DFT results

B20 NiSi(001) surface, 4.5 Å thin film by LDA → density of states within about 0.2 eV of the Fermi level 0.389 states/eV per atom
LiGe (I41/amd), (001) surface, 22.9 Å film by PBE → density of states within about 0.2 eV of the Fermi level 0.190 states/eV per atom
YNi2Si2 (I4/mmm, No. 139) by PBE → density of states within about 0.2 eV of the Fermi level 0.609 states/eV per atom
hexagonal Ni3Sn by LDA (remark: doubtful) → density of states within about 0.2 eV of the Fermi level 0.575 states/eV per atom
Pd (Fd-3m), (001) surface, 8.4 Å film by r²SCAN (remark: doubtful) → density of states within about 0.2 eV of the Fermi level 1.820 states/eV per atom
In (I4/mmm), (001) surface, 6.7 Å film by WC (remark: doubtful) → density of states within about 0.2 eV of the Fermi level 0.431 states/eV per atom
RuNiAl2 (P4/mmm) by PBE → density of states within about 0.2 eV of the Fermi level 0.359 states/eV per atom, mean Fermi velocity 5.221 10⁵ m/s
NbS2(001) surface (I41/amd, No. 141), 11.9 Å thin film by RPBE (remark: doubtful) → density of states within about 0.2 eV of the Fermi level 0.381 states/eV per atom
ZrTiSi2(010) surface (Pmc21, No. 26), 10.3 Å thin film by PBE → density of states within about 0.2 eV of the Fermi level 0.693 states/eV per atom
HfRu, (110) film, about 9 Å thick, with Zr for the outermost Hf by MS2 → density of states within about 0.2 eV of the Fermi level 0.691 states/eV per atom
rocksalt LaTe (Fm-3m, No. 225) by RPBE → density of states within about 0.2 eV of the Fermi level 0.591 states/eV per atom, mean Fermi velocity 8.112 10⁵ m/s
TiW2(100) surface (C2/m, No. 12), 7.8 Å thin film by r²SCAN → density of states within about 0.2 eV of the Fermi level 1.059 states/eV per atom
B20 MnSi(001) surface, 4.5 Å thin film by AM05 → density of states within about 0.2 eV of the Fermi level 0.651 states/eV per atom, spin polarisation near the Fermi level -28.91 %, largest spin moment on one atom 2.877 μB
VTiO4(100) surface (Cmmm, No. 65), 13.0 Å thin film by PBE → density of states within about 0.2 eV of the Fermi level 0.268 states/eV per atom, spin polarisation near the Fermi level 99.00 %, largest spin moment on one atom 0.972 μB
TaWS2Te2 (Cm, No. 8), sheet, 2-layer-thick film by r²SCAN+rVV10 → density of states within about 0.2 eV of the Fermi level 0.554 states/eV per atom
rhombohedral Sb by LDA (remark: doubtful) → density of states within about 0.2 eV of the Fermi level 0.083 states/eV per atom
ZnSiCS (R3m, No. 160) by r²SCAN+D3(BJ) → density of states within about 0.2 eV of the Fermi level 0.168 states/eV per atom, mean Fermi velocity 3.173 10⁵ m/s
Ti2CSn MAX phase (P63/mmc), (11-20) surface, 6.3 Å film by PBE → density of states within about 0.2 eV of the Fermi level 0.877 states/eV per atom
Hf2ZrSe4Te2 (C2/m, No. 12) by PBE+D3(BJ) → density of states within about 0.2 eV of the Fermi level 0.175 states/eV per atom
B2 MgAu(110) surface, 9.2 Å thin film by LDA → density of states within about 0.2 eV of the Fermi level 0.313 states/eV per atom
TaSiAs(100) surface (P4/nmm, No. 129), 3.5 Å thin film by LDA → density of states within about 0.2 eV of the Fermi level 0.504 states/eV per atom
Cr2Al, (110) film, ≈8 Å thick, Al → Mg substitution at the outermost Al sites by PBEsol → density of states within about 0.2 eV of the Fermi level 1.155 states/eV per atom
Ir2B3(100) surface (C2/m, No. 12), 5.2 Å thin film by PBE → density of states within about 0.2 eV of the Fermi level 0.302 states/eV per atom
PtNiGeSi(100) surface (Pmn21, No. 31), 3.5 Å thin film by PBE → density of states within about 0.2 eV of the Fermi level 0.646 states/eV per atom
orthorhombic NiGe(100) surface, 10.6 Å thin film by r²SCAN → density of states within about 0.2 eV of the Fermi level 0.410 states/eV per atom
CoAl6(100) surface (C2/m, No. 12), 8.6 Å thin film by PBEsol → density of states within about 0.2 eV of the Fermi level 0.471 states/eV per atom
TiNbMo2 (Imm2, No. 44) by PBE → density of states within about 0.2 eV of the Fermi level 0.839 states/eV per atom, mean Fermi velocity 4.388 10⁵ m/s
SnSi4C2Ge3 (Cm, No. 8) by PBEsol → density of states within about 0.2 eV of the Fermi level 0.074 states/eV per atom
Hf2CN(10-10) surface (P-3m1, No. 164), 5.5 Å thin film by r²SCAN → density of states within about 0.2 eV of the Fermi level 0.689 states/eV per atom
ZrTiN (Cmmm), (100) surface, 6.9 Å film by PBEsol → density of states within about 0.2 eV of the Fermi level 0.707 states/eV per atom
Cu3Au-type MnZn3 by PBE (remark: not the ground state) → density of states within about 0.2 eV of the Fermi level 0.576 states/eV per atom, mean Fermi velocity 4.959 10⁵ m/s, spin polarisation near the Fermi level -30.26 %, largest spin moment on one atom 2.897 μB [observed: MnZn3 (α): ordered moment = 2.5 μB (for Mn, neutron diffraction)]
MnB, (001) film, ≈8 Å thick, Mn → Co substitution at the outermost Mn sites by r²SCAN → density of states within about 0.2 eV of the Fermi level 0.482 states/eV per atom, spin polarisation near the Fermi level -30.22 %, largest spin moment on one atom 2.649 μB